* clean GaN(10$\bar{1}$0), ordered monolayer of the carboxylic acid C9H18O2 (R-COOH → RCOO* + H*, R = octyl, H* on a surface anion), 4.06 molecules per nm², 2 per cell: BEEF-vdW on rev-vdW-DF2 geometries (remark: this kind of calculation missed its lab check; such changes were mostly too negative) change in work function on coating (the step in the vacuum level, with no band bending) -0.75 eV
* HCl* → Cl* + H* elementary step on the (10$\bar{1}$2) facet of NbSi$_2$ (Si termination, 3.9 SiCl/nm² precoverage), 1.53 nm² cell: harmonic transition-state theory on optB88-vdW//rev-vdW-DF2 (remark: the same calculation in rev-vdW-DF2 missed its lab check on clean surfaces' barriers) log10 of the forward rate constant in s⁻¹ (200 °C) 9.5, log10 of the forward rate constant in s⁻¹ (300 °C) 9.9, log10 of the forward rate constant in s⁻¹ (400 °C) 10.1, log10 of the backward rate constant in s⁻¹ (300 °C, per site at unit coverages) 4.4, log10 of the reaction probability per collision from the gas (300 °C, if the layer doesn't block it) -1.5
* orthorhombic Pca2₁ Hf$_{0.5}$Zr$_{0.5}$O$_2$, (011) film at +1% biaxial strain, one quasi-random Hf16Zr16O64 cell, uniform polarization reversal with oxygen crossing the cation planes, through Pbcm: r2SCAN (remark: not checked against measurements) switching barrier 162.9 meV per formula unit, spontaneous polarization (half the charge switched along c) 70.2 μC/cm²
* ordered ZnSe$_{0.25}$S$_{0.75}$ (P$\bar{4}$3m, No. 215), carbon substitutional on selenium, an ordered alloy: r2SCAN (remark: the spin is unsure) unpaired electrons (charge +4) 0.0, unpaired electrons (charge +3) 1, unpaired electrons (charge +2) 2, unpaired electrons (charge 0) 2, unpaired electrons (charge -1) 1, unpaired electrons (charge -2) 0.0